Computed values

Ba substituting for Ca in CaGe2O5 (P-1) (1 in 4) was studied in r2SCAN+SOC (remark: doubtful: it includes the strain energy of another functional's geometry), where its substitution energy E_sub equals 1.2 eV.